Simulation summary

Σ37 (750)[001] symmetric tilt grain boundary in bcc W; LAK + Landauer transport (remark: the same calculation in r2SCAN missed its lab check); area-specific resistance 1.71 fΩ m²; R̄ 55.2 %; Landauer–Büttiker conductance per unit area 0.3223 ×10¹⁵ S/m²
4H-SiC in P63mc, No. 186, Co_{C} defect, 4H polytype, quasi-cubic (k) C site, charge +1, Co relaxed off the site, like an interstitial beside a vacancy, no free-carrier scattering, 1e20 defects/cm³, averaged over directions; PBEsol (partly with r²SCAN force constants) + T-matrix and Boltzmann transport (remark: the same calculation in r2SCAN missed its lab check on dopants that give free carriers; the defect's scattering is probably a little low; from a small supercell, whose images affect the defect strongly; rough, as a distortion around the defect is nearly unstable); κ_ph at 300 K for a 20 nm phonon-boundary scattering length 22.0 W/m·K; κ_ph at 300 K for a 100 nm phonon-boundary scattering length 41.6 W/m·K; κ_ph at 300 K for a 1000 nm phonon-boundary scattering length 64.2 W/m·K
non-crystalline InGaZnO4 formed by cooling at 270 kelvin per picosecond, O atom (bonded to 2 In and 1 Ga; 3.90 Å from the defect) at an O vacancy (charge +2; the missing O was bonded to 2 In and 2 Zn; nearest metals In at 2.4 Å, Zn at 2.4 Å, In at 2.4 Å, Zn at 2.5 Å and Zn at 3.2 Å); DFT-r2SCAN (remark: such values missed their lab check; a learned potential made the glass); ¹⁷O quadrupolar coupling constant C_Q 5.53 MHz; asymmetry η_Q of the quadrupole coupling tensor 0.40
cubic calcium fluoride CaF2 in Fm-3m, No. 225, H_{i}–H_{i} pair, in its lowest form at each charge; DFT-HSE06 (remark: not checked against measurements); relaxation volume ΔV_rel of the 0 charge state 5.2 Å3; formation energy sensitivity to equibiaxial tensile strain in the (001) plane for the defect with charge 0, ∂E_form/∂ε -40 meV/%; minimum ∂E_form/∂ε over orientations, uniaxial tension along [110] with lateral relaxation, charge state 0 -15 meV/%; maximum ∂E_form/∂ε over orientations, uniaxial tension along [110] with lateral relaxation, charge state 0 -6 meV/%
gaseous CoCl2(OH2), name: aquadichlorocobalt; ωB97X-D3(BJ); zero-point energy correction 0.738 eV; lowest harmonic vibrational frequency 67 cm^-1; highest ν_harm 3916 cm^-1
OH-terminated amorphous SiO2 (4.1 OH nm⁻²), reaction O-H* + MoF6 → O-MoF5* + HF at a full inhibitor layer of (dimethylamino)trimethylsilane (bound by SiMe3(NMe2) + H* → SiC3H9* + C2H7N; 2.8 per nm²), 1.45 nm² cell; r²SCAN+rVV10 (remark: one patch of a glass that a learned potential made; the slab has a lower form); reacting H···F separation at the transition state 1.05 Å; reacting Mo···O separation at the transition state 2.02 Å; reacting O···H separation at the transition state 1.31 Å; reacting Mo···F separation at the transition state 2.24 Å
the gas-phase dissociative ionization e⁻ + Rh(hfac)(CO)2 → Rh(hfac)(CO) + CO⁺ + 2 e⁻, hfac: hexafluoroacetylacetonato; B2GP-PLYP-D3(BJ)//ωB97X-D3(BJ) (remark: not checked against measurements); E_th (thermochemical, 0 K) 16.48 eV
NH2⁻ formation from Sb(NH2)3 by gas-phase DEA with loss of neutral Sb(NH2)2; PBE0-D3(BJ)//ωB97X-D3(BJ) (remark: not checked against measurements); E_th (thermochemical, 0 K) 2.28 eV
rutile-type TiO2–HfO2 superlattice with (100) interfaces, 3 and 1 cation planes in turn, stress-free, space group P2, the ideal rutile cell's axes, single domain at 0 K and fixed strain; DFT-PBEsol (remark: the same calculation in r2SCAN+rVV10 missed its lab check; the cell is polar, so this may be a frozen ferroelectric's response; undoped rutile TiO2 comes out much too soft); average static dielectric constant 68.7; static k value (out of plane) 63.9; ε_a(0) 63.9; static permittivity in the b direction 72.2; static permittivity ε_c 70.1
the reaction MoCl5* → MoCl4* + Cl* on Mo(110) precovered with 10.7 O per nm², 1.12 nm² cell; optB88-vdW//rev-vdW-DF2 (remark: the same calculation in rev-vdW-DF2 missed its lab check on clean surfaces' barriers; it may split as it lands; a ligand has nearly left the adsorbed molecule; the layer has a lower arrangement that the search missed; the layer rearranges into a higher form than its reference, and a lower one may exist; further bonds break past the saddle); reverse reaction barrier with respect to separately adsorbed products 2.10 eV
ZrCp(NMe2)3 adsorbed on AlN(0001), with NH2 on three in four of the top Al atoms and NH3 on the rest, coverage 1.00 per nm², intact; ωB97M-V//r²SCAN+rVV10 (remark: not checked against measurements; the slab has an unscreened polarization field); adsorption energy, defined as E(adsorbate/surface) − E(surface) − E(free adsorbate) -0.92 eV
gas-phase reaction Ir(acac)(C4H6) → Ir(acac) + butadiene, C4H6: butadiene, acac: acetylacetonato; ωB97M(2)//PBE0-D3(BJ) (remark: not checked against measurements); bond-breaking enthalpy at 298 K 430.0 kJ/mol
free-standing 1T-PtSe2 monolayer with P at the Se site; rev-vdW-DF2; stable charge state at midgap Fermi level 0.00 e
T-phase (P42/nmc) HfO2 (100) film with 8 layers of metal ions and vacuum on both sides, indexed on a 3.6 × 3.6 × 5.2 Å cell, with 3 × (O replaced by NH) on each face per 37 Å² cell; r²SCAN on r²SCAN+rVV10 geometries (remark: not checked against measurements; it may have no barrier to the lower form; rough, as the bare film leaves this phase; only metastable); energy of reaction of the bare film with NH3 to release H2O, per O replaced by NH (exothermic if negative) 1.168 eV
ScAl7N8 in Cm, As on N's site, an ordered alloy, on the 2a site with 4 Al neighbours at a mean 1.94 Å; DD-RSH-CAM; (0/+) donor level above the valence band 1.85 eV; (0/+) donor level below the conduction band 4.17 eV
tetragonal intermetallic SrPdSn3 in I4mm, No. 107, r2SCAN structure; DFT-HSE06; mean Fermi velocity v_F 9.19 ×10⁵ m/s
the reaction (CH3)3CNH2* → (CH3)3CNH* + H* on Si-terminated hexagonal MoSi2(10-11); rev-vdW-DF2 (remark: not checked against measurements); energy change of the surface reaction, each species adsorbed on its own -0.55 eV
gas-phase ligand-exchange reaction TaBr5 + BH3 → TaHBr4 + BH2Br; PW6B95-D3(BJ)//ωB97X-D3(BJ) (remark: not checked against measurements); Δ_rH(298 K) 27.8 kJ/mol
a single Cu adatom on Cu(100) under 1.5% of biaxial tension; transition-state theory on RPBE with r²SCAN+rVV10's prefactor (remark: not checked against measurements); hopping rate per path in the easiest direction at 25 °C 2700 s⁻¹; hopping rate per path in the easiest direction at 100 °C 180000 s⁻¹; hopping rate per path in the easiest direction at 250 °C 2.3e+07 s⁻¹; hopping rate per path in the easiest direction at 400 °C 3.3e+08 s⁻¹
F_i in a-In-Ga-O (In:Ga = 2:1), at a site where it rests at charge -1 as a fluoride ion, with F bonded to In at 2.13 Å, In at 2.25 Å, In at 2.45 Å, Fermi level at the conduction band minimum, against ½F2; DD-PBE0 (remark: a learned potential made the glass; not checked against measurements; one site in one model); E_form, charge state -1 -3.24 eV
gas-phase reaction BBr3(NCMe) → BBr3 + MeCN, NCMe: acetonitrile; PBE0-D3(BJ) (remark: this method missed its lab check); bond-breaking enthalpy at 298 K 54.3 kJ/mol; molar reaction entropy Δ_rS_m at 298 K and 1 bar 152 J/(mol K)
bare ruthenium(0001), reaction [C2H2N3]H* + HfCp(NMe2)3 → [C2H2N3]Hf(C5H5)(NMe2)2* + HNMe2 (HfCp(NMe2)3 = (cyclopentadienyl)tris(dimethylamido)hafnium) at a full inhibitor layer of 1,2,4-triazole (bound by triazole → C2H3N3*; 3.8 per nm²), 1.57 nm² cell; r²SCAN+rVV10 (remark: not checked against measurements); TS energy relative to separated reactants 0.81 eV; transition-state energy relative to the adsorbed state 1.79 eV; ΔE, separated reactants → adsorbed products 0.06 eV; reaction energy between isolated reactants and isolated products 0.55 eV
a-InGaZnO (In:Ga:Zn = 1:1:2) with one O atom replaced by N, at an O site originally bonded to Ga at 1.80 Å, Ga at 1.88 Å, Zn at 1.96 Å; DFT-r2SCAN (remark: a learned potential made the glass; not checked against measurements, and a related check on crystals missed; a single hole may be bound too weakly; one site in one model); (0/+) donor level below the conduction band 1.26 eV; (-/0) acceptor level below the conduction band 0.58 eV; (0/+) donor level above the valence band 0.17 eV; (-/0) acceptor level above the valence band 0.84 eV
SiHCl2(a) → SiHCl(a) + Cl(a) on the Si-terminated (110) face of Mo5Si3; optB88-vdW//rev-vdW-DF2 (remark: the same calculation in rev-vdW-DF2 missed its lab check); activation energy from the adsorbed reactant 0.84 eV
bare TiN(100) slab, reaction Mo(cht)(CO)3 → Mo(cht)(CO)2* + CO* (Mo(cht)(CO)3 = tricarbonyl(cycloheptatriene)molybdenum) at a full inhibitor layer of acetic acid (bound by AcOH → C2H3O2* + ½ H2; 5.6 per nm²), less one molecule per cell,, 1.78 nm² cell; r²SCAN+rVV10 (remark: not checked against measurements); ΔE, separated reactants → adsorbed products -0.28 eV
the gas-phase dissociation SbFBr → SbBr + F; r²SCAN-D4//ωB97X-D3(BJ) (remark: not checked against measurements); bond strength (BDE, 0 K) 4.34 eV
substitutional N on the O site in amorphous In-Zn-O (In:Zn = 1:5), at an O site originally bonded to Zn at 1.93 Å, Zn at 1.99 Å, Zn at 2.04 Å, Zn at 2.07 Å; DD-PBE0 (remark: a learned potential made the glass; not checked against measurements, and a related check on crystals missed; one site in one model); reaction energy for filling the oxygen vacancy with ½N2 (charge state 0 → -1, Fermi level at the CBM, negative if favorable) 0.60 eV; reaction energy for filling the oxygen vacancy with ½N2 (charge state +2 → -1, Fermi level at the CBM, negative if favorable) 0.86 eV
Cl on Sb's site in free-standing monolayer antimonene (buckled honeycomb); r²SCAN+rVV10 (remark: the carrier is lower when delocalised; the same atoms are lower as another defect; such values missed their lab check); (0/+) donor level above the valence band -0.51 eV; (0/+) donor level below the conduction band 2.01 eV; vacuum-aligned ε(+1/0) -5.58 eV
(22-43) twin boundary in WC-type WC; PBEsol + SOC + Landauer transport (remark: the same calculation in r2SCAN missed its lab check on pure metals' clean boundaries); area-specific resistance 7.82 fΩ m²; R̄ 68.5 %; Landauer–Büttiker conductance per unit area 0.08752 ×10¹⁵ S/m²
O vacancy decorated with 2 Cl near the interface of amorphous SiO2 on amorphous InGaZnO4 (model no. 2), 1.2 Å into the amorphous InGaZnO4 from interface 1; DFT-HSE06 (remark: one site in one model); net spin moment, q = +1 1 Bohr magnetons; peak single-atom spin from Hirshfeld population analysis, on O, in the +1 charge state 0.58 Bohr magnetons
gas-phase dissociative ionization e⁻ + BH3(PMe3) → BH2(PMe3)⁺ + H + 2 e⁻; B2GP-PLYP-D3(BJ)//ωB97X-D3(BJ) (remark: not checked against measurements); E_th (thermochemical, 0 K) 9.58 eV
β-Si3N4(10-10) surface bearing 4.5 NH2 and 4.5 NH per nm², with adsorbed HF, coverage 0.76 per nm², intact; r²SCAN+rVV10; adsorbate charge state from Bader charge analysis (net charge, electron gain negative) -0.13 e; E_vac(after adsorption) − E_vac(before adsorption) 0.10 eV